Simulation summary

1. Pd atom occupying an Ni site in amorphous Ni₅₅W₄₅, site average: PBEsol on r2SCAN geometries (remark: the same calculation in r2SCAN missed its lab check; a learned potential made the glass; some hops end in hardly any well; only 2 sites gave a value; sites were chosen for an easy hop of the host's atom) ΔQ relative to Ni self-diffusion (ΔEm − Eb, vacancy mechanism, Eb > 0 for attraction) -0.08 eV
2. Zn atom occupying an Ni site in amorphous Ni₅₅W₄₅, site average: PBEsol on r2SCAN geometries (remark: the same calculation in r2SCAN missed its lab check; a learned potential made the glass; some hops end in hardly any well; only 1 site gave a value; sites were chosen for an easy hop of the host's atom) ΔQ relative to Ni self-diffusion (ΔEm − Eb, vacancy mechanism, Eb > 0 for attraction) 0.15 eV
3. Li on Ni's site in amorphous Ni50Zr50, mean over sites: r2SCAN (remark: this method missed its lab check; a learned potential made the glass; only 1 site gave a value; sites were chosen for an easy hop of the host's atom) ΔQ relative to Ni self-diffusion (ΔEm − Eb, vacancy mechanism, Eb > 0 for attraction) -0.33 eV
4. Mg atom occupying an Ni site in amorphous Ni₅₀Zr₅₀, site average: r2SCAN (remark: this method missed its lab check; a learned potential made the glass; only 1 site gave a value; sites were chosen for an easy hop of the host's atom) ΔQ relative to Ni self-diffusion (ΔEm − Eb, vacancy mechanism, Eb > 0 for attraction) -0.61 eV